Calculations on Mg3BN3 in P4/mmm with vdW-DF3-opt1 (remark: doubtful: the gap is so narrow that the bands may be inverted) yield a mean electron effective mass of 0.25 electron masses. Calculations on SbAsN6 in R3 with BLYP+D3(BJ)+SOC (remark: doubtful) yield a mean electron effective mass of 0.61 electron masses. Calculations on CuHg2GaTe4 in Cm with HSE06 (remark: doubtful: the gap is so narrow that the bands may be inverted) yield a mean electron effective mass of 0.05 electron masses. Calculations on Ge₃SSeTe in Cm with PBEsol yield a mean electron effective mass of 0.23 electron masses.